1. La$_{2}$AuZn [P4/mmm]: PBE length of lattice vector a 3.794 Å, c 7.471 Å, calculated density 8.340 g/cm3, average nearest-neighbor distance ⟨d$_{NN}$⟩ 3.268 Å, minimum interatomic distance 3.268 Å
2. ordered K$_{0.8}$Na$_{0.2}$Cl(010) surface [Immm], 6.2 Å film: PBEsol ionization potential 6.22 eV
3. Cs$_{3}$BiSbBr$_{9}$ [P3m1]: PBE length of lattice vector a 8.177 Å, c 10.01 Å
4. ordered AgCl$_{0.5}$Br$_{0.5}$(11$\bar{2}$0) surface [R$\bar{3}$m], 4.1 Å film: PBE E$_{vac}$ − E$_{CBM}$ 3.69 eV
5. Sn$_{2}$Ge$_{2}$SSe$_{3}$ [Pm]: rev-vdW-DF2 calculated VBM–CBM gap 0.57 eV
6. ScZnAlO$_{4}$(11$\bar{2}$0) surface [R3m], 6.4 Å film: PBE ionization potential 5.97 eV
7. CuPd$_{2}$PAs [Pmm2]: PBEsol average volume per atom 17.1 A^3/atom
8. PdNiGeSi [Pmm2], substitutional copper on the nickel site (Cu$_\text{Ni}$), 25% Cu: PBEsol length of lattice vector a 3.319 Å, c 4.967 Å, mean dopant-site bond length (CN = 10) 2.643 Å, ΔV/V (per-atom volumes) 1.264 %
9. LiSbTe$_{2}$(10$\bar{1}$0) surface [P$\bar{3}$m1], 14.8 Å film: PET-OMAD-S (machine-learned potential) specific surface energy 0.25 J m-2
10. Ge$_{2}$Sb$_{2}$S$_{5}$ [P$\bar{3}$m1]: LDA ΔE$_{f}$ -0.35 eV atom⁻¹
11. ordered Hf$_{0.5}$Zr$_{0.5}$S$_{2}$ [P2/m], ultrathin sheet, 1 layer: PBE+D3(BJ) (remark: doubtful) average electron effective mass 0.40 m_e
12. InAlO$_{3}$(10$\bar{1}$0) surface [P6$_{3}$/mmc], 8.5 Å film: PBEsol+D3 (remark: doubtful: it includes the strain energy of another functional's geometry) specific surface energy 1.40 J m-2